Simulation summary

With HSE06, we obtain for CsNdO2 (space group P63/mmc) (remark: 4f levels left out) a calculated smallest direct band-gap energy E_g,dir of 4.31 eV and a calculated band gap with SOC of 4.20 eV.
Calculations on Cu2Hg2AsI3 (space group P-4m2) with HSE06 yield a calculated smallest direct band-gap energy E_g,dir of 0.90 eV and a calculated band gap with SOC of 0.74 eV.
With r2SCAN+U, we obtain for FeO4Rh2 (space group I41/amd) a calculated smallest direct band-gap energy E_g,dir of 1.19 eV.
Calculations on Ra2LuTaO6 (space group P-3m1) with PBE0 yield a calculated smallest direct band-gap energy E_g,dir of 5.76 eV, a calculated band gap with SOC of 5.65 eV, a crystal density of 9.53 g/cm³ and a signed distance to the hull of all other phases (positive above) of 47 meV atom⁻¹.
Calculations on Na2O2Pt (space group Immm) with HSE06 yield a calculated smallest direct band-gap energy E_g,dir of 3.26 eV.
Calculations on CoIr2S4 (space group Fd-3m) with HSE06 yield a calculated smallest direct band-gap energy E_g,dir of 1.53 eV.
Calculations on AgBi2S3Se2SnTl (space group P3m1) with HSE06 yield a calculated smallest direct band-gap energy E_g,dir of 0.48 eV.
Calculations on InVO4 (space group I41/amd) with HSE06 yield a calculated smallest direct band-gap energy E_g,dir of 4.16 eV.